| Compound | Space group | Theory | Result |
|---|---|---|---|
| C28H24N6NiO4S4 | P-1 | r2SCAN+rVV10 | mean Bader charge (N) -1.30 e; mean Bader charge (H) 0.23 e; mean Bader charge (Ni) 0.55 e; mean Bader charge (C) 0.26 e; mean Bader charge (O) -1.23 e; mean Bader charge (S) -0.15 e |
| KH2SeI | Pmma | r2SCAN+rVV10 | mean Bader charge (K) 0.84 e; mean Bader charge (H) -0.04 e; mean Bader charge (Se) 0.00 e; mean Bader charge (I) -0.76 e |